First-principles data

Ba3FeRuO8 in R3m
functional: MS-B86bl
remark: doubtful: the average over energy may be far from the value at the Fermi level itself, and can even change the other way
DOS near EF (about ±0.4 eV): 0.377 states/eV per atom

SnSi5CGe5 in Cm
functional: DFT (LDA)
DOS near EF (about ±0.4 eV): 0.091 states/eV per atom

TiCr2 in Fd-3m, Ca substituting for Cr, 1 in 16
functional: DFT (r2SCAN)
a-axis lattice constant: 6.918 angstrom
mean dopant-site bond length (CN = 6): 2.622 angstrom
lattice volume change on a per-atom basis: 4.195 %

SrNi4O8 in R-3m
functional: DFT (r2SCAN)
remark: doubtful: the cell is unstable against strain in DFT
modulus of rigidity (Hill average): 49.77 GPa
VRH Young's modulus: 128.4 GPa
second-order elastic constant C11: 253.8 GPa
second-order elastic constant C12: 83.04 GPa
second-order elastic constant C13: 39.94 GPa
second-order elastic constant C33: 137.9 GPa

Ga4Al4N7As in Cm, Si substituting for Al (site 1 of 4), 1 out of 8
functional: DFT (r2SCAN)
a-axis lattice constant: 21.99 angstrom
length of lattice vector b: 3.249 angstrom
unit cell dimension c: 5.650 angstrom
mean dopant-site bond length (CN = 4): 1.800 angstrom
lattice volume change on a per-atom basis: 0.531 %

Co2Pt2NiAl in C2/m
functional: DFT (PBEsol)
volume per atom: 12 Å3/atom

Sr3Ca2Al5Sn in P-6m2, Cd substituting for Ca, with 16.7% cadmium
functional: hybrid DFT (HSE06)
DOS near EF (about ±0.4 eV): 0.351 states/eV per atom

SrPdNiSb2 in P4/nmm, neutral Ni-on-Pd antisite, 30-site supercell
functional: DFT (PBEsol)
DOS near EF (about ±0.4 eV): 0.552 states/eV per atom